First-principles data

1. amorphous SiO2 with a methylated surface, used as a model of SiOCH, having 2.8 Si-CH3 and 1.4 OH per square nanometer, reaction O-H* + Ru(cymene)(chd) → O-Ru(chd)(cymene·H)* (Ru(cymene)(chd) = (1,3-cyclohexadiene)(p-cymene)ruthenium), 1.45 nm² cell, gas at 10 Pa: transition-state theory on optB88-vdW//r2SCAN+rVV10 (remark: r2SCAN+rVV10 missed its lab check on sticking probabilities; a lower path may exist; one patch of a glass that a learned potential made; the slab may have a lower form; with estimated vibrations) lg(k/s⁻¹) for the reaction starting from the adsorbed state, 250 °C -2.7
2. W(110) (clean surface), reaction Ru(tmm)(CO)3 → C7H5O3Ru* + H* (by C-H scission; Ru(tmm)(CO)3 = tricarbonyl(trimethylenemethane)ruthenium) at a full inhibitor layer of 3-hexyne (bound by hexyne → C6H9* + ½ H2; 3.4 per nm²), 1.48 nm² cell, gas at 10 Pa: transition-state theory on rev-vdW-DF2//r2SCAN+rVV10 (remark: not checked against measurements; the top may be a constrained point on the way into the layer; with estimated vibrations) lg(k/s⁻¹) for the reaction starting from the adsorbed state, 250 °C -17.9
3. β-Si3N4(0001) with 6.0 OH and 6.0 NH per nm², reaction O-[C3H9Si]* + Hf(NMe2)4 → O-Hf(NMe2)3* + [C3H9Si]NMe2 (Hf(NMe2)4 = tetrakis(dimethylamido)hafnium) at a full inhibitor layer of (dimethylamino)trimethylsilane (bound by SiMe3(NMe2) + H* → SiC3H9* + C2H7N; 2.0 per nm²), 1.50 nm² cell, gas at 10 Pa: transition-state theory on HSE06-D3(BJ)//r2SCAN+rVV10 (remark: not checked against measurements; from a constrained structure, not a true saddle; the slab has a lower form; with estimated vibrations) lg(k/s⁻¹) for the reaction starting from the adsorbed state, 250 °C -11.8
4. OH-terminated amorphous HfO2 (6.7 OH nm⁻²), reaction O-H* + HfCp(NMe2)3 → O-Hf(C5H5)(NMe2)2* + HNMe2 (HfCp(NMe2)3 = (cyclopentadienyl)tris(dimethylamido)hafnium) at a full inhibitor layer of butylphosphonic acid (bound by BuPO3H2 + OH* → PC4H10O3* + H2O; 3.3 per nm²), less one molecule per cell,, 1.19 nm² cell, gas at 10 Pa: transition-state theory on ωB97M-V//r2SCAN+rVV10 (remark: not checked against measurements; from a constrained structure, not a true saddle; one patch of a glass that a learned potential made; with estimated vibrations) lg(k/s⁻¹) for the reaction starting from the adsorbed state, 250 °C 9.1, log10 of the reactive sticking probability at 250 °C -0.1
5. amorphous Al2O3 with 7.2 OH per nm², reaction SiMe3(OMe) → SiMe3* + OMe* (SiMe3(OMe) = methoxytrimethylsilane), 1.11 nm² cell, gas at 10 Pa: transition-state theory on ωB97M-V//r2SCAN+rVV10 (remark: r2SCAN+rVV10 missed its lab check on sticking probabilities; one patch of a glass that a learned potential made; the slab has a lower form; with estimated vibrations) lg(k/s⁻¹) for the reaction starting from the adsorbed state, 250 °C 1.7
6. Ru(0001) (clean surface), reaction [C2H5O]* + Hf(NEtMe)4 → NEtMe* + [C2H5O]Hf(NEtMe)3 (Hf(NEtMe)4 = tetrakis(ethylmethylamido)hafnium) at a full inhibitor layer of ethanol (bound by EtOH → C2H5O* + ½ H2; 5.7 per nm²), 1.57 nm² cell, gas at 10 Pa: transition-state theory on optB88-vdW//r2SCAN+rVV10 (remark: not checked against measurements; an unconfirmed saddle; with estimated vibrations) lg(k/s⁻¹) for the reaction starting from the adsorbed state, 250 °C -10.7
7. clean (100)-oriented TiN surface, reaction [C6H6N]* + HfCl4 → Cl* + [C6H6N]HfCl3 at a full inhibitor layer of aniline (bound by aniline → C6H6N* + ½ H2; 4.5 per nm²), 1.78 nm² cell, gas at 10 Pa: transition-state theory on optB88-vdW//r2SCAN+rVV10 (remark: not checked against measurements; from a constrained structure, not a true saddle; the constraint may raise the top; with estimated vibrations) lg(k/s⁻¹) for the reaction starting from the adsorbed state, 250 °C -4.3